Calculated properties

## amorphous InGaZnO4 (cooled at 270 K/ps), O atom (bonded to 1 In, 1 Ga and 2 Zn; 3.29 Å from the defect) at interstitial H (charge +1; as a hydroxyl; nearest metals Zn at 2.3 Å, Zn at 2.4 Å, Ga at 2.5 Å, Ga at 2.8 Å and In at 3.2 Å)
LAK on r2SCAN geometries results
remark: such values missed their lab check; a learned potential made the glass
¹⁷O quadrupolar coupling constant C_Q: -3.69 MHz

## α-cristobalite SiO2(101) with 4.9 Q3 silanols (single Si-OH) per nm², reaction O-Hf(NEtMe)3* + H → O-Hf(NEtMe)2(NMeCHMe)* + H2 (hydrogen abstraction by a radical; following O-H* + Hf(NEtMe)4 → O-Hf(NEtMe)3* + HNEtMe; the grafted Hf is bonded to one O and one OH of the surface), A = 1.63 nm² per surface cell
ωB97M-V//r2SCAN+rVV10 results
remark: not checked against measurements
ΔE_ads before reaction (negative if bound): 0.17 eV
reaction energy ΔE, separated reactants → separated products: -0.45 eV
reaction energy for the lowest-energy site found, between separated reactants and separated products: -0.54 eV
ΔE_rxn from the separated reactants to the adsorbed products, prior to desorption: -0.51 eV
product desorption energy: 0.05 eV

## ScRhSi (space group Pnma), r2SCAN structure, axes b < a < c
HSE06 + Boltzmann transport with a constant relaxation time results
remark: the same calculation in r2SCAN missed its lab check on Hall coefficients for a constant mean free path; the mean Hall coefficient's sign depends on the scattering that is assumed
ordinary Hall coefficient R0 at 295 K in a weak field parallel to a (negative for electron-like carriers): 3.35 ×10⁻¹⁰ m³/C
ordinary Hall coefficient for B ∥ b and ωcτ ≪ 1 at 295 K (RH < 0 for electrons): 2.45 ×10⁻¹⁰ m³/C
ordinary weak-field Hall coefficient at 295 K with the field along the c axis (negative for electron-like carriers): -2.81 ×10⁻¹⁰ m³/C
orientationally averaged weak-field ordinary Hall coefficient at 295 K: 0.998 ×10⁻¹⁰ m³/C

## Cu at an Ta site in a-Ta39Al14N47, averaged over sites
RPBE on r2SCAN geometries results
remark: not checked against measurements; a learned potential made the glass; sites were chosen for an easy hop of the host's atom
migration energy for exchange with a neighbouring Ta vacancy: 0.35 eV

## amorphous In-Ga oxide (In:Ga = 3:1), O atom (bonded to 3 In and 1 Ga; 2.71 Å from the defect) at interstitial H (charge +1; as a hydroxyl; nearest metals In at 2.5 Å, In at 2.7 Å, In at 2.7 Å, Ga at 2.8 Å and Ga at 2.9 Å)
DFT-r2SCAN results
remark: not checked against measurements; a learned potential made the glass; includes a lasting rearrangement of the glass; without the cell's charged background, about 0.2 eV higher per unit of positive charge; with the core hole its sign may differ
initial-state chemical shift of the O 1s binding energy from its mean in the defect-free film: 0.21 eV
O 1s BE shift (initial state only, same atom, defective minus pristine): 0.13 eV

## Si4O5N2 (amorphous), reaction Si-N + HF → Si-F + H-N of one molecule with one Si-N bond, a single 1.73 Å bond taken as typical, Si under attack has 2 Si–O and 2 Si–N bonds, leaving N bridges 3 Si with angles of 131° and 131° to the attacked bond
r2SCAN on r2SCAN+rVV10 geometries results
remark: the same calculation in r2SCAN+rVV10 missed its lab check on reaction energies; a learned potential made the glass; the attacked bond doesn't fully break
overall reaction energy from the free gas molecule and guest-free glass to the product (negative if downhill): -0.15 eV

## alpha-alumina, Au at the Al position, most stable geometry for each charge state
DFT-HSE06 results
remark: not checked against measurements
(-/2-) thermodynamic transition level above the valence band edge: 4.13 eV
shift per unit pressure of the (-1/-2) defect level measured from the valence band edge, ET − EV: 19 meV/GPa
pressure coefficient of EC − ε(-1/-2): 32 meV/GPa

## bcc Ta(110) / Si-terminated fluorite CoSi2(111) junction, bottom-to-top order, 8:5 surface-cell match, maximum strain 0.8%, 25° twist between close-packed rows of successive crystals
RPBE results
remark: the same calculation in r2SCAN missed its lab check; an idealized interface
Wad (CoSi2 on Ta): 3.21 J m-2

## gas-phase dissociative electron attachment e⁻ + SrCp2 → SrCp⁻ + Cp
r2SCAN-D4//ωB97X-D3(BJ) results
remark: not checked against measurements
0 K thermochemical limit for the reaction: 3.03 eV

## gas-phase reaction Rh(tfac)3 + H2 → RhH(tfac)2 + Htfac, tfac: trifluoroacetylacetonato
r2SCAN-D4//PBE0-D3(BJ) results
remark: not checked against measurements
ΔH_rxn at 298 K: 88.5 kJ/mol

## c-silicon, substitutional Tc atom, charge 0, spin 1/2, about D2d symmetry, nucleus: Si with 4 Si at 2.36 Å, 5.93 Å from the atom with the most spin, mean of 4 alike
PBEsol on HSE06 geometries results
remark: another electronic state than HSE06's; not a gapped ground state in this method; the isotropic part lacks core polarization
isotropic ²⁹Si hyperfine parameter A_iso: 0.02 MHz
A_dip(²⁹Si) (A∥ = A_iso + 2A_dip): 0.25 MHz

## adsorbate-free Rh(111), surface Rh atom (bonded to 9 Rh, and to C of the adsorbate; level with the adsorbate-free surface's top heavy atom; one of 3 alike) beside reacted ZnMe2 (split into CH3Zn (on Rh) and CH3 (on Rh)), coverage 1.01 × 10¹⁴ cm⁻²
r2SCAN on r2SCAN+rVV10 geometries results
remark: other products may be lower
ground-state Bader charge of Rh: 0.05 e
Bader charge of Rh with the core hole (hole charge included): -0.07 e

## CHC(C)O* + O* -> CC(C)O* + OH* on Mo (111)
harmonic transition-state theory on r2SCAN+rVV10//rev-vdW-DF2 results
remark: the same calculation in rev-vdW-DF2 missed its lab check on barriers
log₁₀(k1/s⁻¹), forward step, per site with θ = 1 for each adsorbed reactant, T = 200 °C: -7.1
log₁₀(k1/s⁻¹), forward step, per site with θ = 1 for each adsorbed reactant, T = 300 °C: -3.5
log₁₀(k1/s⁻¹), forward step, per site with θ = 1 for each adsorbed reactant, T = 400 °C: -1.0
log10 of the reverse rate constant in s⁻¹ at 300 °C, per site at unit coverages: 4.5

## rearranged clean β-Ga2O3(010) + 0.7 adsorbed HBr per nm², surface area of 1.37 nm² per cell
RPBE//r2SCAN+rVV10 results
vacuum potential energy step change from the unmodified surface, relative to the deep-slab potential: -0.27 eV

## substrate-free HfO2 film 5 cation layers thick, cut parallel to the (010) plane of the monoclinic P21/c crystal, clean surface
r2SCAN+rVV10 results
remark: this method missed its lab check; it may have no barrier to the lower form; only metastable
relaxation of the metal-layer spacing d_1,2 compared with the bulk crystal (first layer on the side with the higher vacuum energy level): -8.1 %
relaxation of the metal-layer spacing d_2,3 compared with the bulk crystal (first layer on the side with the higher vacuum energy level): 1.4 %
relaxation of the metal-layer spacing d_3,4 compared with the bulk crystal (first layer on the side with the higher vacuum energy level): -0.1 %
relaxation of the metal-layer spacing d_4,5 compared with the bulk crystal (first layer on the side with the higher vacuum energy level): -0.3 %

## B-niobium pentoxide, interstitial Cl atom
r2SCAN with HSE06 band edges results
remark: a lower state may be missing; such peaks were too low in GaN
Eem (radiative h⁺ capture, initial charge -1): 1.10 eV

## C2H4(ads) on W(110)
optB88-vdW//rev-vdW-DF2 results
remark: the same calculation in rev-vdW-DF2 missed its lab check on binding energies
ΔG_ads (harmonic approximation, 200 °C, 10 Pa): -0.51 eV
ΔG_ads (harmonic approximation, 300 °C, 10 Pa): -0.25 eV
ΔG_ads (harmonic approximation, 400 °C, 10 Pa): 0.00 eV

## the gas-phase reaction ScMe3 + H2O → ScMe2(OH) + CH4
PBE0-D3(BJ) results
remark: not checked against measurements
ΔH_rxn at 298 K: -192.0 kJ/mol
reaction entropy at 298 K and 1 bar: -21 J/(mol K)

## amorphous In-Ga mixed oxide with a molar In-to-Ga ratio of 1:2, O atom (bonded to 1 In and 2 Ga; 3.16 Å from the defect) at an O vacancy holding one H (charge -1; as H on metal; the missing O was bonded to 2 In and 1 Ga; nearest metals Ga at 1.5 Å, In at 2.0 Å, In at 2.4 Å, Ga at 3.0 Å and Ga at 3.4 Å)
LAK on r2SCAN geometries results
remark: such values missed their lab check; a learned potential made the glass; metals trap two of the electrons, and in HSE06 such forms are almost never as stable as charge +1
¹⁷O quadrupolar coupling constant C_Q: 5.94 MHz

## Mg-doped GaN (P63mc, 6.25% of Ga sites substituted, 2.7×10²¹ cm⁻³), without spin-orbit coupling, periodic arrangement of neutral dopant atoms, undoped bulk r2SCAN cell dimensions
DFT-r2SCAN results
remark: the same calculation in HSE06 missed its lab check
shift of the absorption onset to higher energy on adding as many holes to the rigid bands of the undoped host: 0.492 eV
optical effective mass m*_opt (undoped host, rigid bands, same hole concentration): 1.44 m0
unscreened plasma frequency ħω_p (rigid-band model of the undoped host, same hole density): 1.62 eV

## amorphous In-Zn mixed oxide with a molar In-to-Zn ratio of 1:3, O atom (neighbours Zn at 1.98 Å (which has 3 O), Zn at 1.99 Å (5 O), Zn at 2.00 Å (5 O), Zn at 2.01 Å (4 O); 2.72 Å from the defect) at an O vacancy holding two H (charge +1; as two H on metals; the missing O was bonded to 1 In and 3 Zn; nearest metals Zn at 1.9 Å, Zn at 2.1 Å, Zn at 2.2 Å, In at 2.4 Å and Zn at 3.0 Å)
HSE06 on r2SCAN geometries results
remark: a learned potential made the glass; the structure isn't a minimum in HSE06; this form is never the stable one in HSE06
atomic s spin population ρs in the PAW sphere: 0.002 electrons
p component of the local spin magnetization in the PAW sphere: 0.061 electrons

## single Ga atom on Se-deficient freestanding monolayer GaSe, one Se atom removed from the top surface
RPBE on r2SCAN+rVV10 geometries results
remark: the same calculation in r2SCAN+rVV10 missed its lab check; may not be converged
binding strength at the deepest site, measured from the isolated atom (positive if bound): 1.31 eV
energy of the transition state for crossing the sheet, with the free atom as zero: 0.87 eV
energy of the most strongly bound site measured from the adatom state on the pristine sheet: -0.83 eV
energy of the penetration transition state referenced to the adatom on the pristine sheet: 1.35 eV

## HfAu (space group P4/nmm), r2SCAN structure
HSE06 + Boltzmann transport with a constant mean free path results
remark: the same calculation in r2SCAN missed its lab check
single-band carrier concentration at 295 K from the absolute value of the mean RH: 5.96 ×10²² cm⁻³
ratio of Hall mobility to mean free path (in nm) at 295 K: 0.709 cm²/Vs

## reaction SiCl4* → SiCl3* + Cl* on Si-terminated tetragonal MoSi2(112) precovered with 3.2 CH per nm², in-plane cell area 1.24 nm²
optB88-vdW//rev-vdW-DF2 results
remark: the same calculation in rev-vdW-DF2 missed its lab check on clean surfaces' barriers; the saddle is mainly another motion than the bond's breaking
ETS − EIS, with the adsorbed reactant as initial state: 0.36 eV
reverse activation energy relative to the separately adsorbed products: 2.22 eV
transition-state level on the energy profile, with the gas-phase reactant as zero: -0.22 eV
coverage-induced shift of the transition-state energy from its clean-surface value, both relative to the gas phase: -0.58 eV

## a-InGaZnO (In:Ga:Zn = 4:2:3), Zn atom (bonded to 4 O at 1.87 to 2.03 Å), no defects, quench #2
LAK on r2SCAN geometries results
remark: such values missed their lab check; a learned potential made the glass
C_Q (e²qQ/h) of ⁶⁷Zn: 21.1 MHz

## exchange reaction Si(CH3)3(N(CH3)2) (g) + Zn(C2H5)2 (g) → Si(CH2CH3)(CH3)2(N(CH3)2) (g) + Zn(C2H5)(CH3) (g)
PBE0-D3(BJ)//ωB97X-D3(BJ) results
remark: not checked against measurements
enthalpic barrier at 298 K from infinitely separated reactants along the singlet reaction path: 146.8 kJ/mol

## isolated Ti⁰–Mo⁰ atom pair, collision: head-on, energy: CM frame, electronic state: lowest found
scalar-relativistic r2SCAN results
remark: not checked against measurements
closest-approach distance at 300 eV: 0.800 Å
closest-approach distance at 1000 eV: 0.580 Å
closest-approach distance at 3000 eV: 0.3991 Å

## CH3CHNHCH3(a) → CH3CNHCH3(a) + H(a) on the Ru(10-15) facet
harmonic transition-state theory on optB88-vdW//rev-vdW-DF2 results
remark: the same calculation in rev-vdW-DF2 missed its lab check on barriers
log₁₀ of the forward rate constant kf (s⁻¹) at 200 °C: 7.8
log₁₀ of the forward rate constant kf (s⁻¹) at 300 °C: 8.8
log₁₀ of the forward rate constant kf (s⁻¹) at 400 °C: 9.5
log10 of the reverse rate constant in s⁻¹ at 300 °C, per site at unit coverages: 6.9

## amorphous Ga-Zn mixed oxide with a molar Ga-to-Zn ratio of 5:1, no defects, quench #1
r2SCAN ΔSCF results
remark: such values missed their lab check; a learned potential made the glass
change in the average O 1s − Ga 2p binding energy difference relative to crystalline β-Ga2O3: -0.13 eV
change in the average core-level separation Eb(O 1s) − Eb(Zn 2p) compared with the ZnO crystal: -0.04 eV

## wurtzite Al0.67Sc0.33N with B on 8.33% of the cation sites, (0001) film at -2% biaxial strain, one quasi-random Al28Sc16B4N48 cell, single domain
DFT-PBEsol results
remark: the same calculation in r2SCAN+rVV10 missed its lab check
piezoelectric modulus d33,f of a laterally clamped film along the surface normal: 8.17 pm/V

## the reactant complex of the gas-phase protolysis Ir(MeCp)(cod) + HI → Ir(cod)I + MeCpH, singlet; MeCpH: 1-methylcyclopentadiene, cod: 1,5-cyclooctadiene
ωB97X-D3(BJ) results
Ir–C distance (bond broken in the reaction): 2.20 Å
Ir–C Mayer BO (bond cleaved in the reaction): 1.95
H–I distance (bond broken in the reaction): 1.64 Å
H–I Mayer BO (bond cleaved in the reaction): 0.86
r(Ir–I) for the bond made in the reaction: 4.12 Å
MBO(Ir–I) for the bond formed during the reaction: 0.04

## wurtzite Al0.67Sc0.33N with B on 4.17% of the cation sites, stress-free, one quasi-random Al30Sc16B2N48 cell
r2SCAN+rVV10 results
effective coordination of N atoms: 3.4
average bond distance of N to its bonded neighbors: 1.894 Å